Calculated properties

formula; space group; functional; optical absorption edge at 1 μm⁻¹ (direct transitions only) [eV]; theoretical energy difference ΔE (absorption onset minus band gap) [eV]; optical absorption edge at 10 μm⁻¹ (direct transitions only) [eV]; optical absorption coefficient for vertical transitions at a wavelength of 589 nm [per μm]; maximum theoretical PV efficiency for a 0.5-micrometer-thick absorber (direct absorption only) [%]
monoclinic sodium strontium neptunium chloride Na2SrNpCl8; P2/m; r2SCAN+rVV10 shifted to the HSE06 gap; 3.08; 0.11; 4.20; 0.00; 2.9
Li3Fe2(PO4)3; R-3; r2SCAN+U shifted to the HSE06 gap; 3.87; 0.17; 4.16; 0.00; 0.1
C10H21NO7; P21; r2SCAN+rVV10 shifted to the HSE06 gap; 6.66; 0.14; 7.02; 0.00; 0.0
triclinic C8H6BrIN2O3; P-1; r2SCAN+rVV10 shifted to the HSE06 gap; 2.91; 0.09; 2.99; 0.00; 5.7
CsMgH3; R-3m; r2SCAN shifted to the HSE06 gap; 4.44; 0.76; 5.30; 0.00; 0.0
triclinic C18H22Cl4N6O4Pt; P-1; r2SCAN+rVV10 shifted to the HSE06 gap; 3.31; 0.06; 4.27; 0.00; 1.6
monoclinic strontium yttrium plutonium oxide Sr2YPuO6; P21/c; r2SCAN shifted to the HSE06 gap; 3.92; 0.81; 5.03; 0.00; 0.5
trigonal sodium lead scandium fluoride NaPbScF6; P-31c; r2SCAN shifted to the HSE06 gap+SOC; 6.10; 0.00; 6.32; 0.00; 0.0